Relaxed structures from a DFT study of Cr on Si's site at the threading edge (a-type) dislocation in SiC (P63mc)

They can include metastable forms and reference structures, such as a clean host or a free molecule. Learned potentials proposed many of the starting structures, and made any amorphous part.

The defect in the dipole's cell (C240CrSi239, net moment 2 μB), relaxed in r2SCAN:
480
Lattice="13.9724 -16.1839 0.0157 16.7774 16.1839 -0.0009 0 0 10.0766" pbc="T T T"
Si 19.748 -5.741 0.014
Si 3.007 -3.271 0.005
Si 8.905 -3.332 0.009
Si 11.857 -3.2 0.009
Si 9.956 -0.525 0.007
Si 12.977 -0.448 0.006
Si 26.486 -0.41 0.012
Si 23.321 -0.297 0.022
Si 4.046 2.109 0.01
Si 7.652 2.097 0.023
Si 9.011 4.912 0.001
Si 4.807 -0.773 0.076
Si 7.116 -0.803 0.111
Si 19.178 -0.257 0.068
C 5.957 -3.473 1.85
C 16.85 2.399 1.845
C 19.715 2.603 1.827
C 14.836 -13.967 1.9
C 10.42 -11.256 1.891
C 13.49 -11.277 1.899
C 16.624 -11.311 1.909
C 8.995 -8.597 1.883
C 12.035 -8.608 1.894
C 15.115 -8.588 1.903
C 18.232 -8.563 1.909
C 21.331 -8.537 1.911
C 7.483 -6.011 1.876
C 10.503 -5.965 1.888
C 13.531 -5.904 1.897
C 16.619 -5.841 1.904
C 19.758 -5.723 1.916
C 22.89 -5.746 1.907
C 8.91 -3.367 1.884
C 3.02 -3.265 1.887
C 11.857 -3.226 1.897
C 14.894 -3.164 1.9
C 18.028 -3.052 1.908
C 24.603 -3.076 1.903
C 21.367 -2.917 1.902
C 7.301 -0.763 1.936
C 4.676 -0.682 1.926
C 1.83 -0.495 1.876
C 10.041 -0.547 1.887
C 12.986 -0.459 1.892
C 16.005 -0.387 1.893
C 26.504 -0.417 1.904
C 29.576 -0.447 1.899
C 23.376 -0.314 1.919
C 19.009 -0.139 1.931
C 4.101 2.099 1.896
C 7.505 2.058 1.904
C 10.781 2.213 1.893
C 28.501 2.247 1.894
C 13.886 2.297 1.88
C 25.474 2.299 1.885
C 22.584 2.489 1.858
C 5.818 4.817 1.895
C 8.977 4.887 1.901
C 12.103 4.975 1.889
C 15.157 5.036 1.877
C 24.189 5.026 1.876
C 18.146 5.116 1.866
C 21.178 5.139 1.875
C 22.722 7.648 1.876
C 10.466 7.677 1.893
C 13.56 7.699 1.885
C 16.606 7.72 1.879
C 19.647 7.693 1.876
C 21.198 10.215 1.874
C 18.174 10.331 1.881
C 12.05 10.389 1.887
C 15.133 10.378 1.884
C 16.812 13.031 1.886
C 13.756 13.062 1.887
Si 13.2 -14.862 2.528
Si 11.913 -12.164 2.527
Si 15.013 -12.184 2.525
Si 10.496 -9.494 2.525
Si 13.563 -9.494 2.528
Si 16.668 -9.492 2.528
Si 19.787 -9.507 2.527
Si 9 -6.861 2.523
Si 5.946 -6.819 2.521
Si 12.03 -6.838 2.526
Si 15.095 -6.782 2.528
Si 18.211 -6.71 2.531
Si 21.32 -6.676 2.534
Si 7.456 -4.295 2.515
Si 4.449 -4.25 2.514
Si 10.425 -4.213 2.522
Si 13.418 -4.116 2.527
Si 16.514 -4.026 2.533
Si 26.132 -4.006 2.532
Si 22.959 -3.921 2.539
Si 19.708 -3.847 2.547
Si 5.979 -1.772 2.511
Si 8.734 -1.622 2.521
Si 3.188 -1.504 2.533
Si 11.584 -1.439 2.523
Si 14.582 -1.373 2.527
Si 24.877 -1.306 2.542
Si 27.985 -1.349 2.533
Si 5.71 0.978 2.472
Si 9.291 1.174 2.506
Si 2.364 1.255 2.506
Si 12.449 1.316 2.514
Si 15.482 1.386 2.514
Si 23.914 1.447 2.538
Si 26.91 1.354 2.529
Si 18.388 1.559 2.501
Si 4.207 3.915 2.502
Si 7.42 3.895 2.501
Si 10.595 4.016 2.51
Si 13.684 4.085 2.511
Si 25.641 4.069 2.523
Si 16.695 4.155 2.506
Si 22.651 4.235 2.525
Si 19.666 4.305 2.518
Si 8.927 6.724 2.516
Si 12.033 6.777 2.515
Si 15.098 6.807 2.514
Si 18.122 6.845 2.516
Si 24.229 6.763 2.521
Si 21.178 6.851 2.521
Si 19.662 9.416 2.519
Si 10.475 9.498 2.517
Si 13.583 9.484 2.516
Si 16.636 9.472 2.517
Si 15.252 12.148 2.517
Si 18.265 12.079 2.52
Si 17.054 14.804 2.516
Si 17.681 -1.26 2.555
Si 21.759 -1.185 2.626
Si 21.097 1.819 2.623
C 5.959 -1.861 4.328
C 13.248 -14.867 4.427
C 11.935 -12.172 4.422
C 15.031 -12.188 4.425
C 10.503 -9.505 4.416
C 13.572 -9.501 4.423
C 16.675 -9.494 4.43
C 19.79 -9.52 4.436
C 9.001 -6.875 4.407
C 12.029 -6.851 4.417
C 5.943 -6.831 4.401
C 15.093 -6.788 4.428
C 18.215 -6.715 4.438
C 21.323 -6.683 4.44
C 4.442 -4.278 4.387
C 7.456 -4.327 4.392
C 10.42 -4.241 4.406
C 13.396 -4.132 4.421
C 16.5 -4.029 4.436
C 26.151 -4.011 4.434
C 22.961 -3.922 4.449
C 8.761 -1.7 4.402
C 3.232 -1.525 4.408
C 11.541 -1.466 4.417
C 14.534 -1.391 4.42
C 28.037 -1.359 4.426
C 17.627 -1.253 4.423
C 24.925 -1.307 4.427
C 21.756 -1.167 4.446
C 5.649 1.058 4.415
C 9.263 1.174 4.422
C 2.401 1.259 4.417
C 12.39 1.305 4.417
C 26.959 1.343 4.422
C 15.416 1.366 4.41
C 23.958 1.421 4.415
C 18.321 1.574 4.357
C 21.1 1.617 4.387
C 4.21 3.925 4.412
C 7.411 3.868 4.415
C 10.579 4.005 4.414
C 13.662 4.07 4.411
C 16.677 4.144 4.403
C 25.655 4.055 4.417
C 22.656 4.199 4.401
C 19.664 4.276 4.395
C 8.921 6.71 4.419
C 12.028 6.768 4.415
C 15.093 6.799 4.408
C 18.119 6.834 4.399
C 21.176 6.837 4.398
C 24.231 6.751 4.406
C 19.66 9.403 4.397
C 10.476 9.491 4.422
C 13.59 9.477 4.413
C 16.642 9.465 4.405
C 15.276 12.139 4.41
C 18.283 12.069 4.4
C 17.106 14.789 4.412
C 19.724 -3.831 4.452
Cr 19.349 -0.193 4.786
Si 14.869 -13.972 5.048
Si 10.435 -11.264 5.046
Si 13.506 -11.283 5.045
Si 16.632 -11.315 5.042
Si 8.996 -8.606 5.044
Si 12.039 -8.616 5.045
Si 15.117 -8.592 5.046
Si 18.233 -8.572 5.048
Si 21.33 -8.551 5.049
Si 7.479 -6.03 5.042
Si 10.498 -5.982 5.044
Si 13.521 -5.913 5.046
Si 5.954 -3.52 5.045
Si 8.9 -3.423 5.049
Si 3.045 -3.28 5.034
Si 11.828 -3.242 5.043
Si 14.859 -3.167 5.045
Si 4.792 -0.698 5.001
Si 12.926 -0.474 5.045
Si 15.974 -0.404 5.037
Si 26.574 -0.423 5.049
Si 23.45 -0.324 5.037
Si 7.5 2.015 5.039
Si 4.103 2.112 5.023
Si 10.757 2.204 5.037
Si 28.54 2.238 5.049
Si 13.852 2.275 5.038
Si 16.821 2.368 5.039
Si 22.579 2.449 5.042
Si 19.688 2.532 5.039
Si 5.818 4.804 5.032
Si 8.969 4.862 5.027
Si 12.093 4.959 5.032
Si 15.146 5.02 5.033
Si 24.192 5.014 5.044
Si 18.141 5.095 5.035
Si 21.171 5.114 5.033
Si 22.716 7.636 5.04
Si 10.467 7.66 5.034
Si 13.562 7.688 5.034
Si 16.608 7.709 5.034
Si 19.646 7.681 5.036
Si 21.195 10.201 5.039
Si 18.184 10.322 5.034
Si 12.064 10.381 5.037
Si 15.148 10.37 5.035
Si 16.846 13.022 5.036
Si 13.792 13.055 5.036
Si 16.613 -5.842 5.051
Si 22.898 -5.761 5.056
Si 19.755 -5.734 5.052
Si 24.634 -3.079 5.056
Si 17.999 -3.018 5.065
Si 21.383 -2.939 5.082
Si 7.275 -1.025 5.098
Si 9.972 -0.565 5.063
Si 1.909 -0.503 5.056
Si 29.644 -0.454 5.054
Si 25.509 2.287 5.052
C 14.858 -13.969 6.942
C 10.433 -11.251 6.932
C 13.498 -11.273 6.935
C 16.624 -11.308 6.937
C 9.002 -8.58 6.923
C 12.037 -8.599 6.932
C 15.114 -8.587 6.939
C 18.233 -8.577 6.947
C 21.332 -8.549 6.948
C 7.484 -5.998 6.916
C 10.495 -5.948 6.926
C 13.522 -5.899 6.936
C 16.615 -5.849 6.946
C 5.953 -3.498 6.906
C 8.872 -3.351 6.915
C 3.039 -3.279 6.904
C 11.819 -3.22 6.928
C 14.865 -3.167 6.937
C 5.132 -0.783 6.875
C 6.774 -0.808 6.889
C 2.03 -0.509 6.939
C 9.813 -0.55 6.941
C 12.882 -0.468 6.933
C 29.669 -0.453 6.942
C 15.926 -0.418 6.926
C 26.585 -0.423 6.938
C 18.968 -0.334 6.86
C 23.532 -0.34 6.914
C 4.103 2.114 6.926
C 7.586 2.089 6.937
C 10.799 2.226 6.933
C 28.532 2.244 6.938
C 13.881 2.288 6.928
C 16.874 2.347 6.922
C 25.509 2.297 6.936
C 22.624 2.544 6.897
C 19.742 2.576 6.898
C 5.828 4.796 6.933
C 8.995 4.899 6.923
C 12.11 4.982 6.924
C 15.166 5.027 6.92
C 18.156 5.115 6.912
C 24.202 5.054 6.92
C 21.179 5.174 6.899
C 10.468 7.681 6.929
C 13.566 7.703 6.924
C 16.611 7.725 6.917
C 19.645 7.71 6.91
C 22.722 7.671 6.914
C 21.195 10.224 6.912
C 18.18 10.338 6.914
C 12.051 10.396 6.93
C 15.143 10.385 6.922
C 16.843 13.033 6.919
C 13.774 13.065 6.925
C 19.751 -5.743 6.951
C 22.878 -5.737 6.954
C 18.005 -3.075 6.956
C 24.593 -3.066 6.951
C 21.312 -2.884 6.973
Si 4.579 -2.492 7.545
Si 17.357 0.555 7.523
Si 20.106 0.874 7.53
Si 18.248 3.38 7.55
Si 21.187 3.479 7.545
Si 13.349 -13.051 7.569
Si 16.517 -13.111 7.57
Si 11.985 -10.37 7.566
Si 15.078 -10.39 7.566
Si 18.226 -10.432 7.568
Si 8.959 -10.314 7.565
Si 7.487 -7.712 7.562
Si 10.52 -7.703 7.565
Si 13.565 -7.69 7.566
Si 16.66 -7.669 7.567
Si 19.774 -7.611 7.569
Si 22.875 -7.59 7.571
Si 5.956 -5.182 7.563
Si 8.963 -5.096 7.567
Si 11.969 -5.004 7.564
Si 15.024 -4.963 7.565
Si 18.133 -4.883 7.568
Si 24.485 -4.867 7.569
Si 21.308 -4.776 7.576
Si 7.343 -2.546 7.569
Si 10.251 -2.331 7.564
Si 13.264 -2.257 7.561
Si 16.337 -2.197 7.562
Si 26.248 -2.196 7.568
Si 23.063 -2.087 7.571
Si 19.503 -2.045 7.556
Si 3.754 0.34 7.566
Si 8.095 0.336 7.586
Si 0.554 0.444 7.56
Si 11.246 0.449 7.567
Si 14.318 0.506 7.56
Si 25.141 0.531 7.568
Si 28.198 0.476 7.57
Si 22.318 0.85 7.55
Si 5.839 2.926 7.57
Si 9.129 3.09 7.557
Si 12.286 3.188 7.557
Si 15.329 3.245 7.553
Si 27.064 3.17 7.569
Si 24.121 3.324 7.56
Si 7.388 5.772 7.554
Si 10.522 5.859 7.553
Si 13.616 5.913 7.553
Si 16.64 5.971 7.553
Si 19.654 5.993 7.555
Si 22.71 5.958 7.56
Si 21.186 8.512 7.558
Si 12.02 8.595 7.554
Si 15.096 8.612 7.554
Si 18.139 8.594 7.554
Si 19.726 11.16 7.555
Si 13.631 11.285 7.554
Si 16.701 11.263 7.554
Si 18.42 13.902 7.554
Si 15.375 13.958 7.553
C 8.948 -10.309 9.447
C 7.49 -7.696 9.442
C 5.96 -5.151 9.434
C 8.98 -5.078 9.449
C 4.521 -2.478 9.428
C 7.4 -2.504 9.435
C 3.563 0.368 9.435
C 8.291 0.375 9.442
C 17.471 0.597 9.44
C 20.412 0.895 9.434
C 22.036 0.859 9.437
C 15.367 3.272 9.435
C 24.09 3.326 9.433
C 18.293 3.393 9.415
C 21.199 3.533 9.409
C 13.628 5.928 9.447
C 16.652 5.981 9.437
C 19.66 6.014 9.434
C 22.716 5.977 9.436
C 21.192 8.525 9.439
C 15.093 8.621 9.446
C 18.136 8.603 9.442
C 19.712 11.167 9.444
C 16.683 11.274 9.448
C 18.37 13.913 9.446
C 15.327 13.967 9.449
C 14.426 -15.727 9.46
C 16.485 -13.102 9.473
C 13.31 -13.041 9.464
C 11.97 -10.362 9.459
C 15.066 -10.383 9.468
C 18.225 -10.432 9.475
C 10.52 -7.695 9.453
C 13.566 -7.68 9.463
C 16.663 -7.663 9.47
C 19.774 -7.601 9.477
C 22.875 -7.582 9.475
C 11.984 -4.988 9.459
C 15.042 -4.952 9.464
C 18.148 -4.874 9.473
C 24.471 -4.859 9.47
C 21.309 -4.775 9.482
C 10.301 -2.307 9.453
C 13.314 -2.241 9.459
C 16.39 -2.186 9.466
C 26.2 -2.189 9.468
C 19.579 -2.059 9.492
C 23.015 -2.086 9.476
C 11.353 0.473 9.45
C 14.405 0.527 9.453
C 25.014 0.543 9.468
C 28.113 0.485 9.464
C 5.841 2.886 9.467
C 9.161 3.108 9.465
C 12.324 3.208 9.454
C 27.025 3.181 9.455
C 7.388 5.776 9.462
C 10.532 5.873 9.458
C 12.017 8.605 9.453
C 13.612 11.294 9.45
Si 19.812 2.571 10.044
Si 14.808 -13.963 10.087
Si 13.478 -11.266 10.086
Si 16.607 -11.303 10.088
Si 10.412 -11.24 10.083
Si 8.995 -8.572 10.081
Si 12.032 -8.59 10.084
Si 15.11 -8.579 10.085
Si 18.23 -8.571 10.087
Si 21.331 -8.541 10.088
Si 7.484 -5.976 10.081
Si 10.504 -5.939 10.083
Si 13.533 -5.885 10.084
Si 16.623 -5.834 10.085
Si 22.878 -5.736 10.083
Si 5.954 -3.434 10.064
Si 14.904 -3.145 10.084
Si 24.567 -3.054 10.082
Si 18.041 -3.048 10.086
Si 21.306 -2.907 10.07
Si 1.9 -0.498 10.068
Si 16.042 -0.388 10.081
Si 29.586 -0.443 10.088
Si 10.857 2.239 10.079
Si 13.943 2.304 10.071
Si 25.452 2.311 10.08
Si 28.481 2.252 10.085
Si 16.935 2.369 10.05
Si 22.559 2.536 10.06
Si 5.828 4.795 10.071
Si 12.132 4.993 10.073
Si 15.186 5.04 10.067
Si 18.179 5.119 10.067
Si 24.182 5.054 10.075
Si 21.182 5.195 10.079
Si 10.475 7.689 10.072
Si 13.57 7.711 10.071
Si 16.616 7.729 10.072
Si 19.648 7.724 10.076
Si 22.725 7.683 10.078
Si 21.199 10.245 10.077
Si 18.17 10.343 10.076
Si 12.043 10.404 10.071
Si 15.132 10.391 10.073
Si 16.807 13.043 10.076
Si 13.741 13.075 10.072

The defect in the dipole's cell (C240CrSi239, charge -2, net moment 4 μB), relaxed in r2SCAN:
480
Lattice="13.9724 -16.1839 0.0157 16.7774 16.1839 -0.0009 0 0 10.0766" pbc="T T T"
Si 19.752 -5.726 0.013
Si 3.007 -3.275 0.006
Si 8.905 -3.333 0.009
Si 11.858 -3.198 0.008
Si 18.045 -3.037 0.012
Si 24.564 -3.047 0.013
Si 9.953 -0.524 0.006
Si 26.493 -0.407 0.016
Si 23.339 -0.295 0.04
Si 4.048 2.111 0.009
Si 7.65 2.099 0.021
Si 22.554 2.519 0.011
Si 21.181 5.179 0.011
Si 16.808 13.042 0
Si 4.807 -0.775 0.076
Si 7.113 -0.805 0.11
Si 19.156 -0.248 0.075
C 16.829 2.413 1.842
C 19.737 2.556 1.846
C 14.842 -13.967 1.899
C 10.422 -11.256 1.891
C 13.492 -11.276 1.898
C 16.626 -11.31 1.907
C 8.992 -8.602 1.886
C 12.034 -8.608 1.894
C 15.115 -8.587 1.901
C 18.233 -8.559 1.906
C 21.33 -8.533 1.908
C 7.482 -6.015 1.878
C 10.501 -5.967 1.888
C 13.529 -5.905 1.896
C 16.618 -5.84 1.901
C 19.761 -5.713 1.913
C 22.889 -5.734 1.907
C 5.957 -3.477 1.851
C 8.906 -3.369 1.885
C 3.022 -3.269 1.888
C 11.852 -3.227 1.896
C 14.887 -3.164 1.899
C 18.019 -3.05 1.906
C 24.615 -3.077 1.907
C 21.369 -2.871 1.906
C 7.295 -0.765 1.935
C 4.675 -0.685 1.925
C 1.836 -0.496 1.875
C 10.031 -0.547 1.886
C 12.965 -0.456 1.889
C 15.961 -0.383 1.888
C 26.541 -0.417 1.904
C 29.593 -0.447 1.898
C 23.479 -0.317 1.913
C 18.873 -0.117 1.903
C 4.104 2.098 1.895
C 7.503 2.058 1.903
C 10.773 2.215 1.891
C 28.51 2.248 1.894
C 13.873 2.301 1.877
C 25.489 2.302 1.885
C 22.572 2.461 1.878
C 5.817 4.819 1.892
C 8.974 4.89 1.899
C 12.098 4.978 1.888
C 15.151 5.041 1.876
C 24.181 5.014 1.883
C 18.156 5.101 1.872
C 21.178 5.124 1.88
C 22.72 7.641 1.879
C 10.464 7.68 1.891
C 13.559 7.701 1.885
C 16.61 7.715 1.881
C 19.65 7.686 1.879
C 21.199 10.211 1.876
C 18.176 10.326 1.883
C 12.053 10.389 1.888
C 15.137 10.375 1.885
C 16.818 13.028 1.887
C 13.764 13.06 1.888
Si 13.204 -14.862 2.527
Si 11.913 -12.165 2.526
Si 15.015 -12.183 2.523
Si 10.494 -9.498 2.526
Si 13.563 -9.494 2.526
Si 16.671 -9.487 2.526
Si 19.788 -9.5 2.525
Si 8.998 -6.867 2.524
Si 5.945 -6.829 2.523
Si 12.031 -6.838 2.525
Si 15.098 -6.78 2.527
Si 18.217 -6.696 2.529
Si 21.321 -6.66 2.531
Si 4.449 -4.256 2.516
Si 7.455 -4.3 2.516
Si 10.424 -4.215 2.523
Si 13.418 -4.114 2.526
Si 16.519 -4.021 2.536
Si 26.129 -4.005 2.534
Si 22.945 -3.886 2.545
Si 19.72 -3.808 2.547
Si 5.976 -1.776 2.511
Si 8.729 -1.623 2.521
Si 3.19 -1.507 2.533
Si 11.575 -1.438 2.522
Si 14.565 -1.369 2.526
Si 24.907 -1.302 2.543
Si 28.001 -1.348 2.532
Si 5.712 0.974 2.47
Si 9.29 1.177 2.504
Si 2.367 1.255 2.505
Si 12.444 1.319 2.512
Si 15.474 1.39 2.513
Si 23.923 1.442 2.533
Si 26.915 1.352 2.53
Si 18.363 1.57 2.509
Si 4.208 3.917 2.5
Si 7.42 3.898 2.498
Si 10.592 4.02 2.507
Si 13.681 4.087 2.51
Si 25.638 4.064 2.524
Si 16.692 4.156 2.507
Si 22.638 4.188 2.532
Si 19.68 4.255 2.523
Si 8.925 6.73 2.514
Si 24.224 6.746 2.524
Si 12.031 6.781 2.514
Si 15.097 6.807 2.514
Si 18.127 6.829 2.518
Si 21.178 6.83 2.525
Si 19.663 9.406 2.521
Si 10.47 9.508 2.517
Si 13.582 9.484 2.516
Si 16.637 9.466 2.519
Si 15.253 12.145 2.518
Si 18.266 12.074 2.521
Si 17.061 14.803 2.516
Si 17.639 -1.258 2.569
Si 21.769 -1.037 2.632
Si 21.096 1.575 2.597
C 5.96 -1.863 4.328
C 13.25 -14.867 4.427
C 11.934 -12.173 4.422
C 15.032 -12.187 4.424
C 10.502 -9.507 4.417
C 13.571 -9.502 4.422
C 16.675 -9.492 4.428
C 19.79 -9.518 4.434
C 9 -6.879 4.408
C 12.028 -6.852 4.417
C 5.944 -6.834 4.404
C 15.091 -6.791 4.427
C 18.217 -6.711 4.435
C 21.325 -6.681 4.438
C 4.444 -4.281 4.389
C 7.456 -4.329 4.393
C 10.419 -4.242 4.406
C 13.395 -4.131 4.421
C 16.499 -4.038 4.436
C 26.158 -4.013 4.435
C 19.732 -3.824 4.449
C 8.759 -1.701 4.401
C 3.233 -1.527 4.408
C 11.537 -1.465 4.417
C 14.529 -1.386 4.419
C 28.047 -1.358 4.427
C 17.61 -1.269 4.418
C 24.943 -1.307 4.432
C 21.801 -1.198 4.447
C 5.647 1.054 4.414
C 9.258 1.174 4.421
C 2.402 1.259 4.416
C 12.381 1.307 4.416
C 26.959 1.343 4.423
C 15.405 1.373 4.408
C 23.948 1.415 4.417
C 18.295 1.604 4.359
C 21.06 1.601 4.411
C 4.21 3.925 4.41
C 7.409 3.869 4.413
C 10.576 4.007 4.412
C 13.656 4.074 4.409
C 25.653 4.052 4.418
C 16.664 4.16 4.403
C 22.649 4.186 4.408
C 19.657 4.294 4.398
C 8.92 6.712 4.417
C 24.229 6.745 4.41
C 12.028 6.767 4.414
C 15.089 6.805 4.408
C 18.116 6.84 4.402
C 21.178 6.836 4.402
C 19.662 9.401 4.4
C 10.483 9.482 4.421
C 13.591 9.479 4.414
C 16.643 9.467 4.406
C 15.28 12.139 4.411
C 18.285 12.067 4.401
C 17.111 14.789 4.412
C 22.977 -3.947 4.452
Cr 19.438 -0.114 4.755
Si 14.868 -13.973 5.047
Si 10.428 -11.27 5.046
Si 13.503 -11.284 5.044
Si 16.632 -11.312 5.039
Si 8.992 -8.614 5.045
Si 12.036 -8.618 5.044
Si 15.116 -8.591 5.044
Si 18.235 -8.563 5.045
Si 21.331 -8.54 5.046
Si 7.479 -6.035 5.043
Si 10.497 -5.984 5.044
Si 13.523 -5.911 5.044
Si 16.614 -5.837 5.047
Si 19.76 -5.711 5.044
Si 5.955 -3.522 5.046
Si 8.9 -3.424 5.049
Si 3.046 -3.284 5.035
Si 11.83 -3.241 5.042
Si 14.867 -3.163 5.04
Si 4.793 -0.7 5
Si 12.93 -0.474 5.042
Si 15.998 -0.407 5.025
Si 26.571 -0.428 5.048
Si 23.426 -0.347 5.031
Si 7.503 2.017 5.038
Si 4.102 2.112 5.021
Si 10.757 2.206 5.036
Si 28.534 2.235 5.048
Si 13.852 2.274 5.035
Si 16.819 2.378 5.033
Si 22.536 2.419 5.035
Si 19.681 2.546 5.025
Si 5.818 4.809 5.029
Si 8.969 4.868 5.025
Si 12.094 4.96 5.03
Si 15.144 5.025 5.032
Si 24.179 4.999 5.044
Si 18.139 5.097 5.034
Si 21.168 5.104 5.034
Si 22.715 7.628 5.042
Si 10.469 7.663 5.031
Si 13.561 7.691 5.034
Si 16.608 7.709 5.035
Si 19.646 7.674 5.037
Si 21.196 10.195 5.04
Si 18.185 10.319 5.036
Si 12.064 10.383 5.036
Si 15.148 10.37 5.036
Si 16.847 13.02 5.036
Si 13.792 13.056 5.035
Si 22.907 -5.757 5.05
Si 24.632 -3.077 5.052
Si 18.002 -2.991 5.05
Si 21.418 -2.906 5.059
Si 7.275 -1.022 5.097
Si 9.973 -0.565 5.062
Si 1.91 -0.505 5.056
Si 29.645 -0.456 5.054
Si 25.49 2.277 5.05
C 14.86 -13.968 6.941
C 10.432 -11.252 6.932
C 13.498 -11.273 6.935
C 16.624 -11.307 6.936
C 9.002 -8.584 6.925
C 12.036 -8.599 6.932
C 15.114 -8.586 6.938
C 18.233 -8.573 6.944
C 21.332 -8.545 6.946
C 7.484 -6.001 6.918
C 10.494 -5.949 6.926
C 13.522 -5.898 6.935
C 16.615 -5.847 6.944
C 19.753 -5.736 6.947
C 5.954 -3.5 6.908
C 8.872 -3.352 6.915
C 3.04 -3.28 6.905
C 11.818 -3.219 6.927
C 14.865 -3.163 6.934
C 5.132 -0.785 6.875
C 6.774 -0.809 6.888
C 2.033 -0.509 6.938
C 9.81 -0.549 6.939
C 12.878 -0.465 6.93
C 29.674 -0.452 6.942
C 15.922 -0.413 6.919
C 26.593 -0.422 6.939
C 18.967 -0.328 6.873
C 23.542 -0.34 6.919
C 4.103 2.114 6.925
C 7.585 2.09 6.935
C 10.795 2.229 6.931
C 28.534 2.244 6.937
C 13.874 2.292 6.925
C 25.509 2.296 6.936
C 16.865 2.356 6.921
C 22.619 2.537 6.901
C 19.735 2.582 6.9
C 5.828 4.799 6.93
C 8.992 4.902 6.921
C 12.107 4.985 6.923
C 15.161 5.032 6.92
C 24.2 5.048 6.923
C 18.153 5.117 6.914
C 21.178 5.169 6.904
C 10.468 7.683 6.928
C 13.564 7.705 6.925
C 16.61 7.726 6.919
C 19.645 7.707 6.913
C 22.722 7.666 6.918
C 21.196 10.221 6.914
C 18.181 10.336 6.916
C 12.053 10.397 6.93
C 15.144 10.385 6.924
C 16.846 13.032 6.92
C 13.777 13.066 6.925
C 22.881 -5.737 6.953
C 18.005 -3.068 6.95
C 24.599 -3.065 6.951
C 21.321 -2.88 6.966
Si 4.579 -2.494 7.546
Si 19.503 -2.023 7.548
Si 17.366 0.557 7.511
Si 20.104 0.877 7.532
Si 13.347 -13.051 7.567
Si 16.516 -13.109 7.568
Si 11.982 -10.372 7.565
Si 15.077 -10.388 7.564
Si 18.226 -10.425 7.565
Si 8.953 -10.322 7.566
Si 7.485 -7.718 7.564
Si 10.517 -7.707 7.565
Si 13.565 -7.688 7.564
Si 16.661 -7.662 7.565
Si 19.776 -7.597 7.565
Si 22.876 -7.58 7.57
Si 5.956 -5.186 7.564
Si 8.963 -5.098 7.568
Si 11.97 -5.003 7.563
Si 15.028 -4.957 7.563
Si 18.137 -4.868 7.562
Si 24.485 -4.861 7.569
Si 21.312 -4.756 7.572
Si 7.344 -2.547 7.569
Si 10.252 -2.331 7.563
Si 13.268 -2.254 7.559
Si 16.345 -2.188 7.557
Si 26.246 -2.193 7.569
Si 23.063 -2.08 7.573
Si 3.755 0.34 7.565
Si 8.094 0.337 7.584
Si 0.554 0.444 7.559
Si 11.247 0.45 7.565
Si 14.323 0.508 7.553
Si 25.139 0.528 7.566
Si 28.197 0.475 7.57
Si 22.313 0.84 7.558
Si 5.839 2.93 7.567
Si 9.129 3.093 7.555
Si 12.286 3.19 7.554
Si 15.329 3.245 7.551
Si 27.058 3.165 7.567
Si 24.111 3.312 7.563
Si 18.248 3.375 7.555
Si 21.182 3.466 7.553
Si 7.388 5.78 7.551
Si 10.522 5.863 7.551
Si 13.616 5.915 7.552
Si 22.707 5.948 7.563
Si 16.64 5.968 7.555
Si 19.654 5.984 7.558
Si 21.186 8.505 7.559
Si 12.019 8.598 7.554
Si 15.096 8.612 7.555
Si 18.14 8.589 7.556
Si 19.726 11.156 7.556
Si 13.63 11.287 7.554
Si 16.701 11.261 7.555
Si 18.421 13.9 7.555
Si 15.375 13.958 7.554
C 8.945 -10.314 9.449
C 7.489 -7.7 9.444
C 5.96 -5.153 9.436
C 4.522 -2.48 9.429
C 7.4 -2.506 9.435
C 3.567 0.368 9.434
C 8.284 0.375 9.441
C 11.344 0.475 9.447
C 14.392 0.533 9.447
C 17.453 0.607 9.428
C 22.038 0.846 9.449
C 20.411 0.888 9.442
C 15.359 3.277 9.432
C 24.086 3.318 9.439
C 18.294 3.39 9.422
C 21.199 3.522 9.419
C 13.624 5.931 9.447
C 16.652 5.98 9.44
C 19.66 6.009 9.437
C 22.715 5.971 9.44
C 21.192 8.521 9.441
C 15.094 8.621 9.448
C 18.137 8.6 9.444
C 19.713 11.164 9.446
C 16.686 11.272 9.449
C 18.373 13.912 9.446
C 15.332 13.967 9.449
C 14.433 -15.727 9.459
C 16.489 -13.101 9.471
C 13.315 -13.04 9.463
C 11.971 -10.362 9.458
C 15.067 -10.382 9.466
C 18.225 -10.429 9.472
C 10.519 -7.698 9.454
C 13.565 -7.679 9.462
C 16.663 -7.661 9.468
C 19.773 -7.596 9.473
C 22.874 -7.578 9.474
C 8.978 -5.08 9.45
C 11.982 -4.989 9.459
C 15.041 -4.949 9.463
C 18.148 -4.87 9.469
C 24.473 -4.856 9.471
C 21.31 -4.766 9.481
C 10.298 -2.307 9.453
C 13.31 -2.239 9.458
C 16.387 -2.181 9.464
C 26.206 -2.187 9.47
C 19.575 -2.055 9.492
C 23.023 -2.083 9.479
C 25.03 0.547 9.464
C 28.124 0.486 9.462
C 5.84 2.887 9.464
C 9.155 3.11 9.463
C 12.317 3.211 9.451
C 27.029 3.181 9.454
C 7.386 5.779 9.459
C 10.528 5.875 9.456
C 12.016 8.607 9.452
C 13.614 11.294 9.451
Si 14.81 -13.962 10.086
Si 13.478 -11.265 10.084
Si 16.609 -11.3 10.086
Si 10.411 -11.243 10.084
Si 8.992 -8.579 10.083
Si 12.032 -8.591 10.083
Si 15.111 -8.576 10.083
Si 18.233 -8.563 10.084
Si 21.33 -8.532 10.086
Si 7.484 -5.981 10.082
Si 10.504 -5.941 10.083
Si 13.535 -5.882 10.083
Si 16.627 -5.827 10.083
Si 22.874 -5.724 10.086
Si 5.954 -3.438 10.065
Si 14.907 -3.139 10.084
Si 21.303 -2.885 10.087
Si 1.903 -0.498 10.068
Si 12.973 -0.444 10.08
Si 16.037 -0.38 10.081
Si 29.59 -0.443 10.088
Si 10.855 2.242 10.076
Si 13.94 2.306 10.069
Si 25.451 2.308 10.083
Si 28.481 2.252 10.085
Si 16.932 2.37 10.051
Si 19.814 2.556 10.071
Si 5.828 4.801 10.069
Si 9.008 4.916 10.075
Si 12.129 4.996 10.071
Si 15.184 5.04 10.068
Si 24.177 5.041 10.083
Si 18.181 5.109 10.075
Si 10.471 7.694 10.071
Si 13.567 7.712 10.071
Si 16.616 7.724 10.075
Si 19.649 7.714 10.08
Si 22.724 7.673 10.081
Si 21.2 10.238 10.079
Si 18.17 10.337 10.077
Si 12.04 10.408 10.072
Si 15.131 10.39 10.074
Si 13.74 13.077 10.075
